Q: What does DFT (PBE) give for AuPdNi2 (Pmm2, No. 25)?
A: The highest spin moment of any atom is 0.700 μ_B.

Q: What does DFT (PBE) give for ordered Ga0.75Al0.25As(010) (Cm, No. 8) (thickness t = 6.1 Å)?
A: The average nearest-neighbor distance is 2.481 Å, the slab thickness between the outermost nuclei is 4.561 Å and the shortest interatomic distance d_min is 2.458 Å.

Q: What does r2SCAN meta-GGA give for MnMg3O4 (C2/m, No. 12)?
A: The highest spin moment of any atom is 4.160 μ_B.

Q: What does DFT (PBE) give for a neutral Co vacancy in Co (I4/mmm) (under +2.4% of biaxial strain in the (001) plane, 27-atom cell)?
A: The electronic density of states near the Fermi level (within about 0.4 eV) is 1.157 states/eV per atom, the spin polarization ratio near the Fermi energy is -72.84 %, the total magnetic moment per cell is 44.09 μ_B and the highest spin moment of any atom is 1.823 μ_B.